## amorphous indium gallium zinc oxide with an atomic ratio of In:Ga:Zn = 3:1:2, Zn atom (neighbours O at 1.91, 1.95 and 2.07 Å; H at 1.65 Å; nearest metal Zn at 2.72 Å; 1.65 Å from the defect) at an O vacancy with one H 2.8 Å away (charge -1; as H on metal; the missing O was bonded to 2 In, 1 Ga and 1 Zn; the metals nearest to the vacant site are In at 1.5 Å, In at 2.1 Å, Zn at 2.2 Å, Ga at 2.2 Å and Ga at 3.4 Å)
r²SCAN results
remark: not checked against measurements; a learned potential made the glass; metals trap two of the electrons, and in HSE06 such forms are almost never as stable as charge +1; without the cell's charged background, about 0.2 eV higher per unit of positive charge; with the core hole its sign may differ
initial-state Zn 1s binding-energy shift (relative to its element's mean in the defect-free film): -0.11 eV
initial-state Zn 1s binding-energy shift (relative to the same atom without the defect): 0.33 eV

## otherwise adsorbate-free β2(2×4) GaAs(001), reaction AsH2C(CH3)3(g) + Cl* → AsHC(CH3)3* + HCl(g) (exchange with a surface group; the molecule's H atom bonds to the surface group's Cl atom, and the rest of the molecule stays on the surface) at a surface Ga atom at the trench's edge, H* on an As next to the site, 2.55 nm² cell
RPBE//r²SCAN+rVV10 results
remark: not checked against measurements; a higher saddle may lie on the way; a lower path may exist; the barrier may be largely the molecule's release from another site
activation barrier (from the adsorbed state): 2.19 eV
transition-state energy (relative to the separated reactants): 2.12 eV
reverse barrier (from the adsorbed products): 1.40 eV

## GaMe3 adsorbed on bare 4H-SiC(11-20), coverage 0.93 per nm², reacted: split into GaC2H6 (on C) and CH3 (on Si), 1 Ga-C bond opened
ωB97M-V//r²SCAN+rVV10 results
remark: the same calculation in r2SCAN+rVV10 missed its lab check; other products may be lower
reactive adsorption energy from the gas (negative if exothermic): -3.45 eV

## reaction SiF* + H* → HF* + Si* on Si-terminated ZrSi2(021) (axes c < a < b)
RPBE//rev-vdW-DF2 results
remark: not checked against measurements
reaction energy (each species adsorbed separately): 1.64 eV

## Li/P co-doped rocksalt AlN with 16.7% Li and 16.7% P on the cation sites, unstressed, disorder represented by a single Al₃₂Li₈P₈N₄₈ quasirandom cell
r²SCAN+rVV10 results
remark: this method missed its lab check
energy relative to the wurtzite phase: 184.7 meV per formula unit

## wurtzite-structure GaN containing 8.33 at.% calcium and 4.17 at.% niobium relative to total cations, unstressed, disorder represented by a single Ga₄₂Ca₄Nb₂N₄₈ quasirandom cell
r²SCAN results
remark: not checked against measurements
lattice constant a: 3.247 Å
lattice constant c: 5.233 Å

## monolayer MoS₂ with 1.4 F per nm² added, recoil ejection of F from the surface, outermost F atom with 1 F-S bond to the surface, recoil along the outward surface normal, 1.40 nm² cell, 0 K
r²SCAN molecular dynamics results
remark: not checked against measurements
outward kinetic energy left to the F once it has escaped (estimated after a recoil of 2.715 eV): 0.14 eV
outward kinetic energy left to the F once it has escaped (estimated after a recoil of 3.685 eV): 1.14 eV

## 2H-AlN, Ga–vacancy complex (Ga_Al–V_Al), M_tot = 2 μ_B at q = -1, M_tot = 1 μ_B at q = -2
r²SCAN + one-dimensional multiphonon theory with HSE06 coupling results
remark: from an extrapolated curve; other routes probably dominate; such values missed their lab check badly, and real capture can be far faster
direct multiphonon capture cross-section at 300 K (hole capture at charge -2): 1e-20 cm²

## hydroxylated α-Al₂O₃(0001) surface with 15.3 bridging OH groups per nm², surface O atom (bonded to 2 Al, and to W of the adsorbate; accepting an H bond from O; level with the adsorbate-free surface's top heavy atom) beside the adsorbed product of the step O-H* + W(NtBu)2(NMe2)2 → O-W(NtBu)2(NMe2)* + HNMe2, 0.73 nm⁻² coverage
r²SCAN ΔSCF on r²SCAN+rVV10 geometries results
remark: its lab check passed, but had no case like this; the product may have lower forms
core-level O 1s binding energy (from the vacuum level of the adsorbate-free surface, calibrated to one measured line): 533.61 eV
core-level O 1s binding-energy shift (relative to the substrate's own line): -0.63 eV
initial-state part of the O 1s shift (relative to the substrate's own line): -0.31 eV
final-state (screening) part of the O 1s shift (relative to the substrate's own line): -0.32 eV

## baddeleyite (ZrO₂), Be substituting for Zr, charge -1, spin 1/2, about C1 symmetry, nucleus: Zr with 7 O at 2.05 to 2.21 Å, 2.2 Å from the atom with the most spin
r²SCAN on HSE06 geometries results
remark: this charge is never the stable one; the isotropic part is numerically unsure by about 3 MHz; the isotropic part lacks core polarization; in a test radical the isotropic part was over 25% off the all-electron value
isotropic ⁹¹Zr hyperfine coupling a: 12.2 MHz

## otherwise clean Si(001)-2×1 with a top layer of Ge, band of the antisymmetric Ge-Si stretch of SiH bonded to two Ge and Si (mixed with the motion of the slab's own bonds; one mode per cell) at the reacting site after the step SiH2* → SiH* + H* (bridging neighbouring atoms of two dimers in one row (Ge and Ge)), computational cell 2.4 nm² in area
PBEsol results
remark: not checked against measurements; the product may have lower forms; rough, from few k-points
infrared intensity (per cell, summed over both in-plane directions): 98 km/mol

## Ti atom dissolved interstitially in amorphous W₂C, initial guess: largest voids, structure relaxed, mean across sites
RPBE on r²SCAN geometries results
remark: the same calculation in r2SCAN missed its lab check; a learned potential made the glass; the glass settled further at some sites; other atoms move most in some hops; an estimate, as the glass settled further at some sites; some hops end in hardly any well; single hops understate the barrier to diffusion
solution energy at the easiest hop's saddle (against bulk Ti): 2.39 eV

## amorphous indium gallium zinc oxide with an atomic ratio of In:Ga:Zn = 10:1:1, In atom (with a share of the trapped electrons; neighbours O at 2.09, 2.16, 2.33 and 2.50 Å; nearest metal In at 2.88 Å; 5.89 Å from the defect) at interstitial H (charge -1; as a hydroxyl; nearest metals In at 2.4 Å, In at 2.7 Å, In at 2.8 Å, Ga at 2.9 Å and In at 3.4 Å)
HSE06 on r²SCAN geometries results
remark: such values missed their lab check, which had only other elements; a learned potential made the glass; the structure isn't a minimum in HSE06; it may ionize in a larger cell; metals trap two of the electrons, and in HSE06 such forms are almost never as stable as charge +1; includes a lasting rearrangement of the glass; the sign means little, as η is near 1
quadrupole coupling C_Q of ¹¹⁵In: 341 MHz
field-gradient asymmetry η: 0.94

## single Ag adatom at a close-packed step of fcc Co(100)
transition-state theory on r²SCAN+rVV10 with RPBE's prefactor results
remark: this method missed its lab check on barriers
rate per path of hopping along the step's foot (25 °C): 2.3e+09 s⁻¹
rate per path of hopping along the step's foot (100 °C): 8.8e+09 s⁻¹
rate per path of hopping along the step's foot (250 °C): 4e+10 s⁻¹

## PdSi [Pnma], rearranged defect that replaces one Si with C
r²SCAN results
remark: not checked against measurements
formation energy relative to that of interstitial C next to a vacancy of Si: -0.97 eV

## InAs [F-43m], in uniaxial strain normal to (110), lateral lattice held
r²SCAN results
remark: on a k-mesh that may miss the band edges
calculated band gap (at 0% tensile strain): 0.00 eV
calculated band gap (at 1.2% tensile strain): 0.00 eV
calculated band gap (at 3% tensile strain): 0.00 eV
calculated band gap (at 6% tensile strain): 0.00 eV
calculated band gap (at 9% tensile strain): 0.00 eV
calculated band gap (at 12% tensile strain): 0.00 eV

## initially bare W(110), after adding 14.2 F per nm², one impact of a neutral 15 eV Ar atom, incident along the normal, aimed at a point 0.1 Å from the highest atom, which is F, on a line that passes 0.08 Å from F 1.6 Å above the top and 1.37 Å from W at the top, slab at 0 K
r²SCAN molecular dynamics results
remark: not checked against measurements; one trajectory, not a mean
number of the slab's bonds left broken: 0.00

## AlOs [Pm3̄m], one Ar atom captured by the Os monovacancy
PBEsol on rescaled r²SCAN geometries results
remark: not checked against measurements; the small cell strains the interstitial, raising its energy
log10 of the vacancies per host atom needed to trap half of the Ar (100 °C): -87.2
log10 of the vacancies per host atom needed to trap half of the Ar (400 °C): -48.3
log10 of the vacancies per host atom needed to trap half of the Ar (800 °C): -30.2

## atomic H adsorbed on Mo(321) precovered with 14.4 NH per nm², 1.11 nm² cell
rev-vdW-DF2 results
remark: the search may have missed a lower arrangement of the layer
net Bader charge on the adsorbate: -0.40 e
work function change on adsorption: -0.08 eV
highest harmonic wavenumber of the adsorbate: 1330 cm-1

## adsorbate-free rutile-type GeO₂(110), ordered monolayer of the amine C10H6F17N (R-NH2 → RNH2*, R = 1H,1H,2H,2H-perfluorodecyl), 3.74 molecules/nm², 2 per cell
rev-vdW-DF2 results
remark: this kind of calculation missed its lab check; sensitive to the slab's thickness
monolayer thickness (from the uncoated surface's top atom to the molecules', not counting H): 13.1 Å

## β-Si₃N₄ (101̄0), starting from the bare surface, with 3 O in place of 2 N at 3.0 per nm², recoil ejection of SiO from the surface, 20.83 eV outward normal kick, whole SiO moiety with shared ligands, anchored by 1 Si-N, 2 Si-O and 1 O-Si bonds, Si 1.04 Å below the highest atom, 1.32 nm² cell, 0 K, 1 trajectory
r²SCAN molecular dynamics results
largest displacement in the slab (as the SiO comes clear): 2.04 Å

## reaction Rh(CH2CHCHCH2)(Cp)* → Rh(CH2CHCHCH2)* + (Cp)* on Rh(211) precovered with 7.9 NH per nm², slab area 1.78 × 10⁻¹⁴ cm² per cell
harmonic transition-state theory on RPBE//rev-vdW-DF2 results
remark: may be too fast, as any rise to the separated fragments isn't counted; the reactant is unbound in this method, so this means little
log10 of the forward rate constant in s⁻¹ (200 °C): -9.0
log10 of the forward rate constant in s⁻¹ (300 °C): -5.4
log10 of the forward rate constant in s⁻¹ (400 °C): -2.8

## adsorbate-free rutile SnO₂(110), etch step CF4(g) → CF3 (on 1 O) + F (on 1 Sn) (CF4 breaking its C-F bond), simulation box with 1.29 nm² in-plane area
HSE06-D3(BJ)//r²SCAN+rVV10 results
remark: sensitive to the slab's thickness
calculated gap of the thin slab with its surface states (before the step): 2.37 eV
highest occupied level of the slab (before the step, relative to vacuum): -8.66 eV
lowest unoccupied level of the slab (before the step, relative to vacuum): -6.29 eV
calculated gap of the thin slab with its surface states (at the transition state): 2.38 eV
calculated gap of the thin slab with its surface states (with the products adsorbed): 2.39 eV

## NbBr₅(a) → NbBr₄(a) + Br(a) on Si-terminated NbSi₂(101̄2) predosed to a coverage of 9.8 H atoms/nm², slab area 1.53 × 10⁻¹⁴ cm² per cell
optB88-vdW//rev-vdW-DF2 results
remark: the same calculation in rev-vdW-DF2 missed its lab check on clean surfaces' barriers; the surface itself rearranges; the layer rearranges into a higher form than its reference, and a lower one may exist; it may split as it lands
activation barrier from the adsorbed reactant: 0.12 eV

## ordered Hf₀.₅Zr₀.₅O₂ [Pc], Si–O complex (Si_Hf–Oᵢ), polar orthorhombic phase, Hf and Zr in alternate (001) planes, charge +1, spin 1/2, about C1 symmetry, nucleus: Hf with 7 O at 2.02 to 2.28 Å, 3.1 Å from the atom with the most spin
r²SCAN on HSE06 geometries results
remark: this charge is never the stable one
net spin on the atom (in its Voronoi cell): 0.009 electrons

## zircon-type ZrSiO₄, vacancy–H complex (V_Zr–Hᵢ), charge -1, C1 symmetry, local vibrational mode: the 3rd highest of 3, in a phonon gap
HSE06 at r²SCAN's lattice results
remark: its lab check passed, but had no case like this; may lie within the host's longitudinal optical band
harmonic wavenumber: 728 cm-1

## an α-In2Se3-type monolayer of AlInSSe2 (Se-Al-S-In-Se from the bottom), the polar form is the one with its fourfold metal below, in a form with sixfold metals and the middle anion centred (AbCaB), on its own relaxed lattice
r²SCAN results
remark: not checked against measurements
energy relative to the polar form: 505.45 meV per 5-atom cell

## ZnSe [F-43m], cleavage on the (111) plane, cut between atomic planes 2.45 Å apart, with Zn outermost on one side and Se on the other
r²SCAN results
remark: may depend on the slab's thickness
largest atomic magnetic moment (rigidly separated, far apart): 0.09 μB

## O interstitial near the interface of SiO₂ on Si(001) at +1.5% biaxial strain, 5.1 Å past interface 2 into the amorphous SiO₂, for q = 0 bound to 1 O + 1 Si, for q = -2 bound to 2 Si
TASK results
remark: one site in one model; the defect moves or rebonds away from this site; not converged with the cell's size; its depth differs with its charge; the same calculation in HSE06 missed its lab check
effective correlation energy U (charge -1): 0.31 eV

## fluorinated bixbyite Y₂O₃(111) with 3.1 bridging F per nm², recoil ejection of O from the surface, single recoil event of 12.23 eV, O knocked outward at 0° to the surface normal, starting 1.78 Å below the highest atom, 4 O-Y bonds to the substrate, 1.94 nm² supercell at 0 K
r²SCAN molecular dynamics results
rise of the O (at 40.02 fs): 3.52 Å
rise of the O (at 49.1 fs): 4.03 Å
rise of the O (at 59.05 fs): 4.54 Å
rise of the O (at 69.78 fs): 5.04 Å

## Ge-I, Sb–vacancy pair (Sb_Ge–V_Ge), at the measured lattice, charge 0, spin 1/2, about Cs symmetry, nucleus: Ge with 4 Ge at 2.45 to 2.47 Å, 4.09 Å from the atom with the most spin
r²SCAN on HSE06 geometries results
net spin on the atom (in its Voronoi cell): 0.038 electrons

## reaction Hf(N(CH3)2)(NH3)(Cp)* → Hf(NH3)(Cp)* + N(CH3)2* on Hf/N-terminated HfN(100)
optB88-vdW//rev-vdW-DF2 results
remark: the same calculation in rev-vdW-DF2 missed its lab check
activation barrier from the adsorbed reactant: 1.04 eV